First-principles data

Ni₂PtCo₃ (space group I4₁/amd), (001) surface, 21.0 Å slab by SOGGA → net moment 1.18 μB/atom
SrNiF4 (space group Cmc21), (010) surface, 14.3 Å film by HISS (remark: not the ground state) → net moment 0.33 μB/atom
SnNiMn (space group P6₃/mmc) by rMS-RPBEl → net moment 1.26 μB/atom
wurtzite MnSe, (10-10) surface, 3.6 Å slab by r²SCAN+SOC (remark: not the ground state) → net moment 2.50 μB/atom
Sr2CoReO6 (space group P21/c) by r²SCAN+rVV10 (remark: not the ground state) → net moment 0.20 μB/atom
rocksalt AmP, (110) surface, 6.0 Å slab by HSE06 → net moment 3.01 μB/atom
PdVTe₄ (space group Cm), two-dimensional structure, 2-layer by HSE06+D3(BJ) → net moment 0.17 μB/atom
MnTe₂S₆ (space group C2/m), two-dimensional structure, 2-layer by rVV10 → net moment 0.33 μB/atom